First-principles data

formula & symmetry & method & cell volume per atom [Å³ per atom] \\
\hline
NiPt2Ru5 & C2/m, #12 & DFT-r2SCAN & 13.7 \\
Ag4CuIn3 & P3m1 & DFT-r2SCAN & 19.0 \\